First-principles data

Al4P3As (space group P-4m2) was studied in MACE-MPA-0 (machine-learned potential), where its ΔE_f equals -0.60 eV/atom.
MgAlB4 (space group P6/mmm) was studied in MACE-MPA-0 (machine-learned potential), where its ΔE_f equals -0.17 eV/atom.